When a free-standing HfO$_{2}$ slab (parent phase: polar orthorhombic Pca21, orientation: (111), cation layers: 5) (P ∥ c, OH⁻(ads) on the P+ face and H⁺(ads) on the P− face, 1 of each per 45 Å² cell) is calculated with r²SCAN+rVV10 (remark: not checked against measurements), the mean bond length of O bound to 2 cations (at the polarization's positive face) is 2.02 Å, the mean Bader charge of O bound to 2 cations (at the polarization's positive face) is -1.28 e, the mean bond length of O bound to 3 cations (at the polarization's positive face) is 2.16 Å, the mean Bader charge of O bound to 3 cations (at the polarization's positive face) is -1.33 e, the mean bond length of O bound to 4 cations (at the polarization's positive face) is 2.18 Å and the mean Bader charge of O bound to 4 cations (at the polarization's positive face) is -1.34 e.
We ran r²SCAN+rVV10 on a free-standing (110) slab of monoclinic (P21/c) Hf$_{0.5}$Zr$_{0.5}$O$_{2}$ with 10 cation layers (plane-by-plane Hf/Zr ordering, uncovered surfaces) (remark: not checked against measurements) and found that its mean bond length of O bound to 2 cations (at the face with the lower vacuum level) is 1.99 Å, its mean Bader charge of O bound to 2 cations (at the face with the lower vacuum level) is -1.24 e, its mean bond length of O bound to 3 cations (at the face with the lower vacuum level) is 2.11 Å and its mean Bader charge of O bound to 3 cations (at the face with the lower vacuum level) is -1.31 e.